First-principles data

We ran transition-state theory on rev-vdW-DF2//r2SCAN+rVV10 on the etch step (*O)3SiF + HCl(g) → (*O)2SiClF + *OH (HCl breaking the Si-O back bond) on amorphous SiO2 with 1.4 free OH per nm² (at the Si that starts bonded to F at 1.58, O at 1.62, O at 1.64 and O at 1.66 Å, whose 1.66 Å bond breaks, 1.45 nm² cell) (remark: r2SCAN+rVV10 missed its lab check on barriers; one patch of a glass that a learned potential made; one site of one small amorphous model; the surface is metastable, as it has a lower form) and found that its log10(r/s⁻¹) for barrier crossing per vacant site from the gas at 1 Torr and 25 °C is -8.3, its log10(r/s⁻¹) for barrier crossing per vacant site from the gas at 1 Torr and 250 °C is -3.8, its log10(r/s⁻¹) for barrier crossing per vacant site from the gas at 1 Torr and 600 °C is -1.3, its log₁₀ of the surface reaction rate constant k (s⁻¹) from the adsorbed state at 25 °C is -3.3, its log₁₀ of the surface reaction rate constant k (s⁻¹) from the adsorbed state at 250 °C is 3.0 and its log₁₀ of the surface reaction rate constant k (s⁻¹) from the adsorbed state at 600 °C is 6.3. When a Zn atom (neighbours O at 1.97, 2.05, 2.14 and 2.32 Å; H at 1.65 Å; nearest metal Zn at 2.70 Å; 1.65 Å from the defect) at interstitial H (charge -1; as H on metal; nearest metals Zn at 1.6 Å, Zn at 1.8 Å, Ga at 3.0 Å, Zn at 3.4 Å and Zn at 3.4 Å) in InGaZnO4 quenched into the amorphous state at 3 K ps⁻¹ is calculated with DFT-r2SCAN (remark: not checked against measurements; a learned potential made the glass; usually not the lowest form at this charge; includes a lasting rearrangement of the glass; without the cell's charged background, about 0.2 eV higher per unit of positive charge; with the core hole its sign may differ), the initial-state contribution to the Zn 1s binding energy shift from the average over Zn atoms in the defect-free film is 0.40 eV and the change in the atom's initial-state Zn 1s binding energy on introducing the defect is 0.31 eV.